First-principles data

* W at the Σ9 (221)[1$\bar{1}$0] symmetric tilt boundary in face-centred cubic Ir, on Ir sites, solute coverage 1.13 atoms/nm²: LAK + Landauer transport (remark: the same calculation in r2SCAN missed its lab check on pure metals' clean boundaries; may not be converged) solute contribution to the specific grain boundary resistance 0.058 fΩ m², RA 0.732 fΩ m², mean electron reflectivity 58.5 %, Landauer conductance per unit area 0.7989 ×10¹⁵ S/m²